First-principles data

Task: estimate the r2SCAN+rVV10 result for Mn₃S₅Zr (Cm, no. 8).
Answer: density ρ 3.74 g/cm³, formation energy with respect to competing phases 55 meV atom⁻¹ and energy of cohesion 4.81 eV/atom

Q: What does DFT-r2SCAN give for NiPb₃Zr₅ (P6₃/mcm, no. 193)?
A: The density ρ is 9.64 g/cm³, the formation energy with respect to competing phases is -8 meV atom⁻¹, the energy of cohesion is 5.02 eV/atom and the DOS at the Fermi level is 0.82 per eV per atom.

Task: estimate the r2SCAN+rVV10 result for Ag₂BF₁₁Ti (P4̄, no. 81).
Answer: density ρ 4.00 g/cm³, formation energy with respect to competing phases 44 meV atom⁻¹ and energy of cohesion 4.33 eV/atom

Q: What does r2SCAN+rVV10 give for As₃Co₂Nb (C2/m, no. 12)?
A: The density ρ is 8.02 g/cm³, the formation energy with respect to competing phases is 154 meV atom⁻¹, the energy of cohesion is 4.59 eV/atom and the DOS at the Fermi level is 0.52 per eV per atom.

Q: What does r2SCAN+U+rVV10 give for CoI₇TiY (P2/c, no. 13)?
A: The density ρ is 4.93 g/cm³ and the formation energy with respect to competing phases is 35 meV atom⁻¹.

Task: estimate the r2SCAN+rVV10 result for InMg₄PSe₄ (I4/mmm, no. 139).
Answer: density ρ 3.86 g/cm³, formation energy with respect to competing phases 208 meV atom⁻¹, energy of cohesion 3.47 eV/atom and DOS at the Fermi level 0.09 per eV per atom

Task: estimate the r2SCAN+rVV10 result for O₃Se₂Te₂ (P1, no. 1).
Answer: density ρ 5.19 g/cm³, formation energy with respect to competing phases 30 meV atom⁻¹ and energy of cohesion 3.40 eV/atom

Task: estimate the r2SCAN+rVV10 result for CuF₈W (C2/c, no. 15).
Answer: density ρ 5.46 g/cm³, formation energy with respect to competing phases 106 meV atom⁻¹ and energy of cohesion 4.45 eV/atom

Task: estimate the DFT (LDA) result for Co₂Ga₃ (I4/mmm, no. 139).
Answer: density ρ 8.25 g/cm³, formation energy with respect to competing phases 148 meV atom⁻¹ and DOS at the Fermi level 0.51 per eV per atom

Task: estimate the r2SCAN+rVV10 result for BiSe₂Tl (P6₃/mmc, no. 194).
Answer: density ρ 8.05 g/cm³, formation energy with respect to competing phases -45 meV atom⁻¹ and energy of cohesion 3.08 eV/atom

Q: What does DFT-r2SCAN give for Cu₅InO₄ (P2/c, no. 13)?
A: The density ρ is 6.51 g/cm³, the formation energy with respect to competing phases is 63 meV atom⁻¹ and the energy of cohesion is 4.11 eV/atom.

Task: estimate the r2SCAN+U+rVV10 result for Fe₁₄O₁₉(OH)₄·2H₂O (C2, no. 5).
Answer: density ρ 4.30 g/cm³

Task: estimate the DFT-r2SCAN result for NiSb₄Sr₃Zn₂ (P1̄, no. 2).
Answer: density ρ 5.51 g/cm³, formation energy with respect to competing phases 51 meV atom⁻¹, energy of cohesion 3.09 eV/atom and DOS at the Fermi level 0.20 per eV per atom

Q: What does DFT-r2SCAN give for Mo₃Te₁₆Ti₇ (Cm, no. 8)?
A: The density ρ is 6.56 g/cm³, the formation energy with respect to competing phases is 78 meV atom⁻¹, the energy of cohesion is 3.94 eV/atom and the DOS at the Fermi level is 0.40 per eV per atom.

Q: What does r2SCAN+rVV10 give for AlMoNbO₇ (Pnma, no. 62)?
A: The density ρ is 3.80 g/cm³, the formation energy with respect to competing phases is 74 meV atom⁻¹ and the energy of cohesion is 6.29 eV/atom.

Task: estimate the DFT-PBEsol result for BeCo₄Pd₆Pt₄ (I4/mmm, no. 139).
Answer: density ρ 13.97 g/cm³, formation energy with respect to competing phases 48 meV atom⁻¹ and DOS at the Fermi level 1.32 per eV per atom